Simulation summary

Calculations on a surface Hf atom (bonded to 4 O, and to C and F of the adsorbate; 0.8 Å below the adsorbate-free surface's top heavy atom) beside intact adsorbed hexafluorobutadiene on clean m-HfO₂(001) (surface coverage 0.95 nm⁻²) with PBEsol ΔSCF on r²SCAN+rVV10 geometries (remark: its lab check passed, but had no case like this; the surface is metastable, as it has a lower form; at best metastable, as a reacted form is lower; a bond of the surface opens; less sure for a transition metal in a compound) yield a core-level Hf 4f7/2 binding-energy shift (relative to the substrate's own line) of -0.08 eV.